Crystal	Space group	Method	Electron effective mass m* [mₑ]
triclinic Mg2SiGeP3Bi	P1, #1	r2SCAN meta-GGA	0.30
tetragonal ordered Sr0.8Ba0.2S	I4/mmm, #139	DFT (PBEsol)	0.43